Calculations on Sc4Ga2S (scandium gallium sulfide) [C2/m] with r2SCAN yield a formation energy from the elements of -1.01 eV/atom.

With r2SCAN, we obtain for Ba4ZnPu3O12 (barium zinc plutonium oxide) [P-1] a net magnetic moment μ of 0.00 μ_B/atom.

With r²SCAN+rVV10, we obtain for C6H6N2O4 [Pc] an elastic stiffness C46 of 2.1 GPa.

Calculations on hafnium metal [R-3m] with r2SCAN yield a bulk modulus K of 110 GPa. In experiments on Hf (phase not stated), the bulk modulus is 109 GPa (298 K, isothermal).

With r2SCAN, we obtain for rubidium auride [Pm-3m] an average Bader charge of Rb of 0.78 e and an average Bader charge of Au of -0.78 e.

Calculations on SrLaAgSe3 (strontium lanthanum silver selenide) [Pnma] with HSE06 yield a calculated direct gap Eg^dir of 2.32 eV and a calculated Eg (with SOC) of 2.23 eV.

Calculations on Ba6Si5N2 [Pmmn] with r2SCAN yield a nearest-neighbour Si–N distance of 1.74 Å, a smallest silicon–silicon separation d_min of 2.48 Å, a nearest-neighbour Ba–N distance of 2.67 Å and a nearest-neighbour Ba–Si distance of 3.16 Å.

Calculations on Ag1 K1 Po1 [P4/nmm] with r²SCAN+rVV10 yield a nearest-neighbour Ag–Po distance of 3.00 Å and a nearest-neighbour K–Ag distance of 3.55 Å.

Calculations on La6 P3 S2 Te1 [C2/m] with r²SCAN+rVV10 yield an average Bader volume of La of 22.9 Å3, an average Bader volume of P of 32.2 Å3, an average Bader volume of Te of 39.1 Å3 and an average Bader volume of S of 30.9 Å3.

With r2SCAN, we obtain for La2ZrO5 (lanthanum zirconium oxide) [Pnma] a hole eff. mass (c direction) of 2.4 m0, an effective mass of holes in the a direction of 4.2 m0 and a b-axis hole mass mh,b of 8.4 m0.

Calculations on the Ta-Cu-Ga compound Ta7Cu10Ga34 [Cmmm] with r2SCAN yield a nearest-neighbour Cu–Ga distance of 2.48 Å and a nearest-neighbour Ta–Ga distance of 2.61 Å.

With r2SCAN, we obtain for HfSb (hafnium antimonide) [P63/mmc] a formation energy from the elements of -0.59 eV/atom.

With r2SCAN, we obtain for the Zr-Ru-Sn compound ZrRu4Sn3 [I4/mmm] a Vzz(Zr) of -0.35 ×10²¹ V/m², an EFG asymmetry (Zr) of 0.00, a magnitude of CQ(Zr) of 1.51 MHz, a highest Zr NQR frequency of 0.452 MHz, a Vzz(Ru) of 0.91 ×10²¹ V/m² and an EFG asymmetry (Ru) of 0.46.

Calculations on F6 H1 Ir1 K1 [P1] with r2SCAN yield a me* at 12° from a of 42 m0.

Calculations on Ag5 Cl1 F4 [I4/m] with r²SCAN shifted to the HSE06 gap yield a calculated excess of the optical onset over the energy gap of 1.36 eV, a direct-transition absorption onset at α = 10 × 10⁴ cm⁻¹ of 3.63 eV, a linear absorption coefficient (direct transitions, 589 nm) of 0.26 per μm and a η_max of an ideal 0.5 μm thick solar cell (direct transitions only) of 6.8 %.

With r2SCAN, we obtain for Ce1 O1 S1 [P4/nmm] an electron DOS effective mass of 9.3 m0, a CB effective density of states at room temperature of 7.1e+20 per cm³, an energy separation to the next conduction band of 0.04 eV, a hole effective mass of 0.54 m0, a density-of-states mass md* for holes of 0.86 m0 and a Nv at room temperature of 2e+19 per cm³.

Calculations on palladium ditelluride [Cmc21] with r²SCAN+rVV10 yield an imaginary part of the interband dielectric function at 0.5 eV of 67, an imaginary part of the interband dielectric function at 0.75 eV of 53, an imaginary part of the interband dielectric function at 1 eV of 50, an imaginary part of the interband dielectric function at 1.25 eV of 32, an imaginary part of the interband dielectric function at 1.5 eV of 32 and an imaginary part of the interband dielectric function at 2 eV of 29.

Calculations on the Zr-Ru-Zn compound ZrRu2Zn [P4/mmm] with r2SCAN yield an imaginary part of the interband dielectric function at 3 eV of 20 and an imaginary part of the interband dielectric function at 5 eV of 14.

Calculations on BaIrSn3 [I4mm] with r2SCAN yield a cell volume per atom of 26.7 Å^3/atom.

With r2SCAN, we obtain for La2YO3 (lanthanum yttrium oxide) [P-3m1] a Vzz(La) of -7.68 ×10²¹ V/m², an EFG asymmetry (La) of 0.00, a magnitude of CQ(La) of 38.3 MHz, a highest La NQR frequency of 8.20 MHz, a Vzz(Y) of 5.33 ×10²¹ V/m² and an EFG asymmetry (Y) of 0.00.

Calculations on C13H16N2O9 [P21] with r²SCAN+rVV10 yield a formation energy from the elements of -0.52 eV/atom.

Calculations on Ca4Pd3Ge (calcium palladium germanide) [Pmm2] with r2SCAN yield a CIE 1976 lightness of 76, a CIE a* of -6, a color parameter b* of 5 and a colour coordinate C* (CIELAB) of 7.

Calculations on the Sc-Al compound Sc5Al [P4/mmm] with r2SCAN yield a cell volume per atom of 23.3 Å^3/atom.

Calculations on Pb4HgSe5 (lead mercury selenide) [I4/mmm] with r²SCAN+rVV10 yield an average Bader volume of Pb of 25.5 Å3, an average Bader volume of Hg of 23.8 Å3 and an average Bader volume of Se of 30.8 Å3.